DFT results

Compound  Space group  Functional  Remark  Result
HfSnN2  P2_1/m  r²SCAN  -  formation energy -0.94 eV per atom
Y2(SO4)3  R-3c  PBEsol, at the ground state's structure  -  predicted Ce³⁺ 5d level position below the host CBM 1.41 eV
Al2SnS4  P4_32_12  r²SCAN+rVV10  -  compression modulus 27 GPa
PbSn7Te8  Pmmm  r²SCAN+rVV10  -  shear modulus 31 GPa; tensile modulus 76 GPa
BiIn16V15O64  P1  HSE  -  computed E_gap with SO coupling 3.42 eV
(101)-oriented Be13Al2Si13P28 surface  P1  r²SCAN  may be polar  γ_surf 1.22 J m⁻²
ZrGe8Si3Se24  P1  r²SCAN+rVV10  -  ρ 4.52 g cm⁻³; ΔE vs. competing phases 42 meV atom⁻¹; E_coh 3.69 eV per atom
NaCa3Al9Te16  P1  r²SCAN  -  ρ 4.40 g cm⁻³; ΔE vs. competing phases 68 meV atom⁻¹; E_coh 3.43 eV per atom